DFT results

Crystal	Space group	System	Method	Minimum optical phonon frequency ω_min at the Γ point (imaginary modes negative) [cm^-1]
SiH3I	Pmn21	-	HSE06+D3	24.24
ordered K0.5Na0.5AgC2N2	P2/m, #10	at 8 gigapascals	PET-OMat-S (machine-learned potential)	30.48